Simulation summary

crystal & symmetry & case & functional & remark & result \\
\hline
HfO2 & Pca21 & C on O's site next to N on O's site, charge 0, spin 1/2, on the O site with 4 Hf at a mean 2.18 Å and the O site with 4 Hf at a mean 2.18 Å, about C1 symmetry, nucleus: Hf with 6 O at 2.02 to 2.22 Å and 1 N at 2.41 Å, 3.62 Å from the atom with the most spin & DD-PBE0 on HSE06 geometries & the electron may be partly the host's own & atomic spin population (Voronoi partitioning) 0.024 electrons \\
4H-silicon carbide & P6$_{3}$mc, no. 186 & nitrogen dopant on a carbon site neighboring a titanium dopant on a silicon site (NC–TiSi), 4H polytype, charge 0, spin 1/2, on the hexagonal site of C and the quasi-cubic site of Si, about Cs symmetry, nucleus: Si with 1 N at 1.83 Å and 3 C at 1.86 to 1.89 Å, 3.0 Å from the atom with the most spin & r²SCAN on HSE06 geometries & - & atomic spin population (Voronoi partitioning) 0.010 electrons \\
β-Si3N4 & P63/m & Re on Si's site, charge 0, spin 1/2, about Cs symmetry, nucleus: Si with 4 N at 1.72 to 1.74 Å, 3.31 Å from the atom with the most spin, mean of 2 alike & HSE06 & - & atomic spin population (Voronoi partitioning) 0.008 electrons; integrated s spin density inside the atomic PAW sphere 0.003 electrons; atomic p spin population ρ$_{p}$ (PAW sphere) 0.004 electrons; atomic d spin population ρ$_{d}$ (PAW sphere) 0.001 electrons \\
diamond cubic silicon & - & nitrogen at a substitutional site neighboring selenium at a substitutional site (NSi–SeSi), charge 0, spin 1/2, about C3v symmetry, nucleus: Si with 4 Si at 2.36 Å, 4.45 Å from the atom with the most spin, mean of 3 alike & r²SCAN on HSE06 geometries & the cell is far too small for this state; sensitive to the k-mesh & atomic spin population (Voronoi partitioning) 0.002 electrons \\
HZO (HfZrO$_{4}$) & Pc, no. 7 & silicon dopant on a hafnium site neighboring a tungsten dopant on a hafnium site (SiHf–WHf), polar orthorhombic phase, Hf and Zr in alternate (001) planes, charge -1, spin 3/2, about C1 symmetry, nucleus: Zr with 7 O at 2.05 to 2.28 Å, 3.42 Å from the atom with the most spin & DD-PBE0 on HSE06 geometries & - & atomic spin population (Voronoi partitioning) 0.014 electrons \\